Crystal  Case  Theory  Remark  Interstitial segregation energy from bulk NiSi at the lowest-energy segregation site (negative if exothermic) [eV]
interstitial B at the coincidence interface of Pnma NiSi(010) with Ta-terminated WC-type TaN(0001)  one solute atom per 1.42 nm², matched at 5:19 surface cells, rotated by 7.4°, TaN strained by 3.5% and -3%  RPBE  not checked against measurements; an idealized interface, with no sites tried inside the TaN  -2.02